Computed values

1. Te2As2Se, neutral As-on-Se antisite in a sheet, 60-atom cell: HSE06 (remark: doubtful: the k-mesh, or the interpolation on it, may be too coarse) WF 5.38 eV
2. calcium iridate (CaIrO₃) (R3̄), (0001) slab, thickness t = 4.8 Å: r²SCAN (remark: doubtful) WF 1.70 eV
3. Rh₅Cu (P4/mmm), (101) slab, thickness t = 10.4 Å: MS-PBEl WF 4.54 eV
4. Mg₃HfPd₄ (P4/mmm), (110) slab, thickness t = 4.6 Å: PBEsol WF 3.94 eV
5. HfFe4Ge2 (P42/mnm), (100) surface, 3.5 Å film: r²SCAN WF 4.31 eV
6. LaPdNiSb₂ (P4/nmm), (100) slab, thickness t = 4.6 Å: HSE06 (remark: doubtful) WF 4.23 eV
7. hexagonal Laves phase LuRe₂, (101̄0) slab, thickness t = 13.8 Å: HSEsol WF 3.41 eV
8. In2AlSb3 (Pmmn), (001) surface, 10.5 Å film: r²SCAN WF 4.33 eV
9. HgP₂ (Cm), (112̄0) slab, thickness t = 10.0 Å: HSE06 (remark: doubtful) WF 4.50 eV
10. CoNiAs (F4̄3m), (110) slab, thickness t = 5.7 Å: r²SCAN+rVV10 WF 4.66 eV
11. sodium ozonide (NaO₃) (Imm2), (110) slab, thickness t = 13.4 Å: HSE06 WF 4.85 eV
12. MgNi₄P₂ (R3̄m), (101̄1) slab, thickness t = 9.7 Å: SOGGA WF 4.54 eV